amorphous-phase Ga₂O₃, O atom (bonded to 3 Ga; 3.43 Å from the defect) at an O vacancy (charge 0; the missing O was bonded to 2 Ga; nearest metals Ga at 1.3 Å, Ga at 1.6 Å, Ga at 3.0 Å, Ga at 3.5 Å and Ga at 3.7 Å) by HSE06 on r2SCAN geometries (remark: such values missed their lab check; a learned potential made the glass; includes a lasting rearrangement of the glass; the sign means little, as η is near 1) => ¹⁷O quadrupolar coupling constant C_Q -4.72 MHz